Crystal & Symmetry & System & Functional & Density of electronic states g(E) within roughly 0.2 eV on either side of the Fermi level [states/eV per atom] \\
\hline
HfZrNb₂Si₂ & I4mm & (100) slab, 5.7 Å film & rev-vdW-DF2 & 1.052 \\